Calculations on a CoRh(10-10) slab in P-3m1 (11.3 Å thin film) with r2SCAN yield a specific surface energy of 2.40 J m-2.